First-principles data

[hybrid DFT (HSE06)] Sr2SiS4 (space group P21/m), Se substituting for S (site 2 of 3), 1 in 16: ΔE_sub = 0.3 eV
[r2SCAN+rVV10] Ti₃Ni₄Si₄ (space group C2/m), Hf_Ti defect (6-fold site), 1/9 substitution: ΔE_sub = -0.4 eV